crystal; symmetry; system; functional; remark; result
diamond cubic Si; Fd-3m; Al on Si's site next to C on Si's site, charge -1, atom: Al with 1 C at 2.09 Å and 3 Si at 2.47 Å, part of the defect; r2SCAN ΔSCF; "such values missed their lab check, which had only other elements; one k-point can split like atoms by about 0.3 eV"; "ΔEB(Al 2p) relative to Al_Si (q = -1) 0.74 eV; initial-state Al 2p binding-energy shift with respect to the Al_Si defect with charge -1 0.66 eV; final-state screening term in ΔEB(Al 2p) relative to Al_Si(q = -1) 0.08 eV"
H-transfer step from adsorbed CH2CNHCH2 to the Rh(111) surface, CH2CNHCH2* → CH2CNHCH* + H*; -; -; rev-vdW-DF2; this method missed its lab check; activation energy (Ea) relative to the adsorbed reactant state 0.70 eV
zinc-blende SiGe; F-43m; interstitial F next to interstitial O, an ordered alloy, charge -1, Cs symmetry, local vibrational mode: the 3rd highest of 7 found about its light atoms, mainly a stretch of Si-F; PBEsol at r2SCAN's lattice; the defect has a further local mode, which wasn't calculated; harmonic mode frequency ω (64-site supercell, Brillouin zone sampled at one point) 434 cm-1
low quartz (silicon dioxide); -; hafnium incorporated on the silicon sublattice paired with fluorine incorporated on the oxygen sublattice, C1-symmetric defect with net charge +1; PBEsol at r2SCAN's lattice; further local modes may be missing; fluorine–silicon bond distance in the defect center 1.587 angstrom